Computed values

When MgCu2ZnO4 in Pmmm is calculated with r²SCAN+rVV10, the DOS within ~0.2 eV of EF is 0.366 states/eV per atom.

When TaSi3C4 in P3m1 is calculated with DFT (PBE), the DOS within ~0.2 eV of EF is 0.300 states/eV per atom.